Computed values

1. Cd6S3SeTe2 (Pmm2): LDA mean electron effective mass 0.05 m_e
2. 3R-copper indium oxide, biaxially strained by -0.5% in the (10-10) plane: PBEsol mean electron effective mass 0.50 m_e
3. AlInSrO4 (R3m, #160), cell parameters taken from CaInAlO4: PBEsol mean electron effective mass 0.32 m_e
4. GeSi2N4 (Imma, #74): GFN1-xTB (tight binding) mean electron effective mass 0.35 m_e